According to PBEsol, CoCu2Pt2 in P-3m1, no. 164 (+1.2% uniaxial strain parallel to [0001]) has a volume of 13 Å³/atom. At the SevenNet-0 (machine-learned potential) level, Hf2O6PbSr in P4/mmm, no. 123 shows a bulk modulus of 167 GPa. According to AM05, Ag2S2SnTe in Cmc2_1, no. 36 (+1% uniaxial strain parallel to [100]) (remark: doubtful: the gap is so narrow that the bands may be crossed or inverted) has a calculated band gap of 0.1 eV. According to PBEsol, LaZrSbO6 in P312 has an energy of formation of -2.8 eV/atom. According to HSE06, InYZn in P-62m, no. 189 (remark: doubtful: it includes the strain energy of another functional's geometry) has an energy of formation of -0.5 eV/atom. At the r2SCAN level, Ba4Mg3Cu in P4/mmm shows a density of states within about 0.2 eV of the Fermi level of 0.957 states/eV per atom. According to HSE06+D3(BJ), C4H9N7 in P2_1/m, no. 11 (external pressure of 2 GPa) has a calculated band gap of 6.3 eV. According to LDA, Co2CuO4Pt in P2/m, no. 10 (remark: doubtful: it includes the strain energy of another functional's geometry) has an energy of formation of -1.1 eV/atom. At the rev-vdW-DF2 level, S3Se5W4 in Cm, no. 8 (uniaxial [010] strain of +1.5%, laterally clamped) shows an energy relative to the unstrained cell of 2.634 meV/atom and a uniaxial stress, positive in tension of 2.944 GPa. According to SevenNet-0 (machine-learned potential), Fe5PdPt2 in Imm2, no. 44 has a shear modulus (Hill average) of 43.62 GPa, a Young's modulus (Hill average) of 122.3 GPa, a Poisson's ratio (Hill average) of 0.402, a longitudinal speed of sound in a polycrystal of 4.758 km/s, a transverse speed of sound in a polycrystal of 1.925 km/s and an elastic Debye temperature of 271.4 K. According to BLYP, CdSn5Te6 in C2/m (+3% biaxial strain in the (001) plane) has an energy relative to the unstrained cell of 10.30 meV/atom and a mean in-plane stress, positive in tension of 1.462 GPa. According to HSE06+D3(BJ), BrClI4Zr2 in Pm, no. 6 (external pressure of 1.5 GPa) has a calculated band gap of 0.6 eV.